Simulation summary

According to r2SCAN+rVV10, Cr(CO)6 adsorbed on bare monoclinic HfO2(-111) (coverage 0.76 per nm², intact) has a shortest bond from adsorbate O to surface Hf of 2.18 Å, a shortest bond from adsorbate C to surface O of 1.33 Å, a largest change in Cr-C bond length on adsorption of 0.160 Å and a largest change in C-O bond length on adsorption of 0.129 Å.